[r²SCAN] TiHfGe4 (Amm2), ε_biax = +1.2% in the (001) plane (remark: without LO-TO splitting): top optical phonon = 246 cm⁻¹
[GGA-PBEsol] AlNbO4 (Pnc2), +0.8% uniaxial strain along [100] (remark: without LO-TO splitting): top optical phonon = 862 cm⁻¹
[r²SCAN] YLaCN2O2 (P3m1), at p = 20 GPa (remark: without LO-TO splitting): top optical phonon = 2236 cm⁻¹
[SevenNet-0 (machine-learned potential)] AgSr2LiO4 (P4/mmm) (remark: without LO-TO splitting): top optical phonon = 523 cm⁻¹
[LDA] CaRbCsBr4 (I4mm) (remark: without LO-TO splitting): top optical phonon = 261 cm⁻¹
[r²SCAN] Ru2TbB2 (I4/mmm), uniaxial strain ε = -1% along [110] (remark: without LO-TO splitting): top optical phonon = 583 cm⁻¹
[GGA-PBEsol] ScIn5N6 (P31m) (remark: without LO-TO splitting): top optical phonon = 584 cm⁻¹
[r²SCAN] Cd2ZnO3 (Cc), at 5 GPa (remark: without LO-TO splitting): top optical phonon = 551 cm⁻¹
[GGA-PBEsol] PdBaGe3 (I4mm), uniaxial strain ε = -2% along [110] (remark: without LO-TO splitting): top optical phonon = 209 cm⁻¹
[GGA-PBEsol] LaSeF (P63/mmc) (remark: without LO-TO splitting): top optical phonon = 306 cm⁻¹
[GGA-PBEsol] Sc4PSe3 (Pm-3m), -1% biaxial strain in the (111) plane (remark: without LO-TO splitting): top optical phonon = 300 cm⁻¹
[HSE06] ZnCdS2 (R3m) (remark: without LO-TO splitting): top optical phonon = 334 cm⁻¹